DFT results

Within hybrid DFT (HSE06), ordered Al0.5In0.5As0.25Sb0.75 (space group Cmm2) (remark: doubtful: it includes the strain energy of another functional's geometry) is found to have an energy of mixing from Al4AsSb3 and In4AsSb3 in the P-43m structure of 9.495 meV/atom.